Task: estimate the r2SCAN+rVV10 result for the 6-cation-layer rutile (P42/mnm) TiO₂(110) slab in vacuum (2×1 cell, bare, doped with 1 Zr for Ti per 38 Å² cell, dopants in the outermost cation layer) (remark: not checked against measurements).
Answer: solution energy (taking up monoclinic ZrO2 and giving off rutile TiO2) 0.766 eV per Zr and vacuum-level offset of the doped film minus that of the undoped film (dopant-side face relative to the opposite face) -0.33 eV